Computed values

formula & symmetry & method & result \\
\hline
orthorhombic LiScNpS₄ (lithium scandium neptunium sulfide) & Imma, #74 & HSE06 & calculated min. direct gap 2.69 eV \\
orthorhombic Ti-Pt-Cu compound TiPt₂Cu & Pmmn, #59 & r²SCAN & absorption cross section per unit volume of a small sphere in water from 400 to 700 nm 10 μm²/μm³; absorption cross section per unit volume of a small sphere in water from 700 to 1350 nm 3.8 μm²/μm³ \\